| Formula | Space group | Case | Theory | Result |
|---|---|---|---|---|
| hexagonal gallium mononitride | - | Mn–H defect pair (Mn_Ga–H_i), spin-5/2 defect with charge 0 in a roughly C_3v configuration | r²SCAN on HSE06 geometries | sum of Ga atomic spin populations 0.11 electrons; sum of H atomic spin populations 0.12 electrons; sum of Mn atomic spin populations 4.31 electrons; sum of N atomic spin populations 0.46 electrons |
| beta-gallia | C2/m | Li–Ti defect pair (Li_Ga–Ti_Ga), charge +1, spin 1, on the Ga site with 4 O at a mean 1.84 Å and the Ga site with 6 O at a mean 2.00 Å, about C1 symmetry | r²SCAN on HSE06 geometries | sum of Ga atomic spin populations -0.04 electrons; sum of Li atomic spin populations -0.01 electrons; sum of O atomic spin populations 2.05 electrons; sum of Ti atomic spin populations 0.00 electrons |